Computed values

According to collision theory for hard spheres 5 Å across, the gas-phase oxidative addition Ir(MeCp) + HBr → IrH(MeCp)Br (remark: not checked against measurements; no saddle was found, and the real rate may be far lower; needs a change of spin, so may be far slower; may be far slower at low pressure) has an upper limit on log10 of the high-pressure limiting rate coefficient in cm³ molecule⁻¹ s⁻¹ for the singlet channel at 100 °C of -9.6, an upper limit on log10 of the high-pressure limiting rate coefficient in cm³ molecule⁻¹ s⁻¹ for the singlet channel at 200 °C of -9.5, an upper limit on log10 of the high-pressure limiting rate coefficient in cm³ molecule⁻¹ s⁻¹ for the singlet channel at 300 °C of -9.5 and an upper limit on log10 of the high-pressure limiting rate coefficient in cm³ molecule⁻¹ s⁻¹ for the singlet channel at 400 °C of -9.4. According to collision-limit rate theory on CCSD(T)//ωB97X-D3(BJ), the gas-phase formation of Hf(CH<sub>3</sub>S)F<sub>3</sub> and HF from HfF<sub>4</sub> and CH<sub>3</sub>SH by protonolysis (remark: the same calculation in ωB97M-V missed its lab check on rates; no saddle was found, and the real rate may be far lower) has a common logarithm of an upper bound on the second-order rate coefficient in cm³ molecule⁻¹ s⁻¹ at 100 °C in the infinite-pressure limit of -22.3, a common logarithm of an upper bound on the second-order rate coefficient in cm³ molecule⁻¹ s⁻¹ at 200 °C in the infinite-pressure limit of -19.6, a common logarithm of an upper bound on the second-order rate coefficient in cm³ molecule⁻¹ s⁻¹ at 300 °C in the infinite-pressure limit of -17.8 and a common logarithm of an upper bound on the second-order rate coefficient in cm³ molecule⁻¹ s⁻¹ at 400 °C in the infinite-pressure limit of -16.6. According to collision-limit rate theory on PW6B95-D3(BJ)//ωB97X-D3(BJ), the bimolecular gas-phase exchange ZrCl<sub>4</sub> + In(CH<sub>3</sub>)<sub>3</sub> → Zr(CH<sub>3</sub>)Cl<sub>3</sub> + In(CH<sub>3</sub>)<sub>2</sub>Cl (remark: not checked against measurements; no saddle was found, and the real rate may be far lower) has a common logarithm of an upper bound on the second-order rate coefficient in cm³ molecule⁻¹ s⁻¹ at 100 °C in the infinite-pressure limit of -12.2, a common logarithm of an upper bound on the second-order rate coefficient in cm³ molecule⁻¹ s⁻¹ at 200 °C in the infinite-pressure limit of -11.5, a common logarithm of an upper bound on the second-order rate coefficient in cm³ molecule⁻¹ s⁻¹ at 300 °C in the infinite-pressure limit of -11.0 and a common logarithm of an upper bound on the second-order rate coefficient in cm³ molecule⁻¹ s⁻¹ at 400 °C in the infinite-pressure limit of -10.6. At the collision theory for hard spheres 5 Å across level, the vapor-phase conversion of WBr5 and AlH(CH3)2 into WHBr4 and Al(CH3)2Br by exchange of ligands (remark: not checked against measurements; no saddle was found, and the real rate may be far lower) shows a common logarithm of an upper bound on the second-order rate coefficient in cm³ molecule⁻¹ s⁻¹ at 100 °C in the infinite-pressure limit of -9.5, a common logarithm of an upper bound on the second-order rate coefficient in cm³ molecule⁻¹ s⁻¹ at 200 °C in the infinite-pressure limit of -9.5, a common logarithm of an upper bound on the second-order rate coefficient in cm³ molecule⁻¹ s⁻¹ at 300 °C in the infinite-pressure limit of -9.4 and a common logarithm of an upper bound on the second-order rate coefficient in cm³ molecule⁻¹ s⁻¹ at 400 °C in the infinite-pressure limit of -9.4. At the collision-limit rate theory on r2SCAN-D4//ωB97X-D3(BJ) level, the bimolecular gas-phase exchange Sc(C<sub>2</sub>H<sub>5</sub>)<sub>2</sub>Cl + Zn(C<sub>2</sub>H<sub>5</sub>)<sub>2</sub> → Sc(C<sub>2</sub>H<sub>5</sub>)<sub>3</sub> + Zn(C<sub>2</sub>H<sub>5</sub>)Cl (remark: not checked against measurements; no saddle was found, and the real rate may be far lower) shows a common logarithm of an upper bound on the second-order rate coefficient in cm³ molecule⁻¹ s⁻¹ at 100 °C in the infinite-pressure limit of -20.5, a common logarithm of an upper bound on the second-order rate coefficient in cm³ molecule⁻¹ s⁻¹ at 200 °C in the infinite-pressure limit of -18.1, a common logarithm of an upper bound on the second-order rate coefficient in cm³ molecule⁻¹ s⁻¹ at 300 °C in the infinite-pressure limit of -16.5 and a common logarithm of an upper bound on the second-order rate coefficient in cm³ molecule⁻¹ s⁻¹ at 400 °C in the infinite-pressure limit of -15.3. According to collision-limit rate theory on r2SCAN-D4//ωB97X-D3(BJ), the gas-phase formation of Sc(CH<sub>3</sub>S)Br<sub>2</sub> and HBr from ScBr<sub>3</sub> and CH<sub>3</sub>SH by protonolysis (remark: the same calculation in ωB97M-V missed its lab check on rates; no saddle was found, and the real rate may be far lower) has a common logarithm of an upper bound on the second-order rate coefficient in cm³ molecule⁻¹ s⁻¹ at 100 °C in the infinite-pressure limit of -19.9, a common logarithm of an upper bound on the second-order rate coefficient in cm³ molecule⁻¹ s⁻¹ at 200 °C in the infinite-pressure limit of -17.8, a common logarithm of an upper bound on the second-order rate coefficient in cm³ molecule⁻¹ s⁻¹ at 300 °C in the infinite-pressure limit of -16.4 and a common logarithm of an upper bound on the second-order rate coefficient in cm³ molecule⁻¹ s⁻¹ at 400 °C in the infinite-pressure limit of -15.4. According to collision-limit rate theory on r2SCAN-D4//ωB97X-D3(BJ), the gas-phase ligand exchange HfI4 + Ga(CH3)3 → Hf(CH3)I3 + Ga(CH3)2I (remark: not checked against measurements; no saddle was found, and the real rate may be far lower) has a common logarithm of an upper bound on the second-order rate coefficient in cm³ molecule⁻¹ s⁻¹ at 100 °C in the infinite-pressure limit of -10.2, a common logarithm of an upper bound on the second-order rate coefficient in cm³ molecule⁻¹ s⁻¹ at 200 °C in the infinite-pressure limit of -9.9, a common logarithm of an upper bound on the second-order rate coefficient in cm³ molecule⁻¹ s⁻¹ at 300 °C in the infinite-pressure limit of -9.7 and a common logarithm of an upper bound on the second-order rate coefficient in cm³ molecule⁻¹ s⁻¹ at 400 °C in the infinite-pressure limit of -9.6. At the collision-limit rate theory on CCSD(T)//ωB97X-D3(BJ) level, the gas-phase proton-transfer ligand exchange between CuI and (CH<sub>3</sub>)<sub>3</sub>CNH<sub>2</sub> forming Cu((CH<sub>3</sub>)<sub>3</sub>CNH) + HI (remark: the same calculation in ωB97M-V missed its lab check on rates; no saddle was found, and the real rate may be far lower; the pair may be trapped as a complex) shows a common logarithm of an upper bound on the second-order rate coefficient in cm³ molecule⁻¹ s⁻¹ at 100 °C in the infinite-pressure limit of -33.1, a common logarithm of an upper bound on the second-order rate coefficient in cm³ molecule⁻¹ s⁻¹ at 200 °C in the infinite-pressure limit of -28.1, a common logarithm of an upper bound on the second-order rate coefficient in cm³ molecule⁻¹ s⁻¹ at 300 °C in the infinite-pressure limit of -24.9 and a common logarithm of an upper bound on the second-order rate coefficient in cm³ molecule⁻¹ s⁻¹ at 400 °C in the infinite-pressure limit of -22.6.